Simulation summary

## amorphous 2:1:1 indium-gallium-zinc oxide, O atom (bonded to 3 In and 1 Ga at 1.89 to 2.24 Å), sample 5, generated by quenching, no defect introduced
r2SCAN with semicore states results
remark: such values missed their lab check; a learned potential made the glass
quadrupole coupling C_Q of ¹⁷O: -3.31 MHz

## (111) surface of iridium with 25% of its fcc hollows occupied by oxygen in a 2×2 superstructure, N atom (bonded to H and 2 C, and to Ir of the surface) of intact adsorbed pyrrole, at a coverage of 0.98/nm²
r2SCAN ΔSCF on r2SCAN+rVV10 geometries results
remark: its lab check passed, but had no case like this; a bond of the surface opens
core-level N 1s binding energy (from the Fermi level, calibrated to one measured line): 399.46 eV